DFT results

* Rh5Zr2MgB2 [P4/mbm, no. 127]: r2SCAN meta-GGA Fermi-level density of states 0.31 per eV per atom